First-principles data

Compound & Symmetry & System & Functional & Remark & Result \\
\hline
ordered Ga₀.₇₅Al₀.₂₅As₀.₅Sb₀.₅ & Pmm2, orthorhombic & - & r²SCAN & - & volume 25.8 Å³ per atom \\
SbNTe & P2₁/c, monoclinic & (001) plane strained biaxially by +1% & rVV10 & - & longest distance from Te to its first shell of neighbours 2.948 Å \\
Ti₂NiAg & P4/mmm, tetragonal & - & BEEF-vdW & - & volume 15.5 Å³ per atom \\
V4WRu & Cmmm & - & HSE06 & without LO-TO splitting & highest zone-center phonon 356 cm⁻¹ \\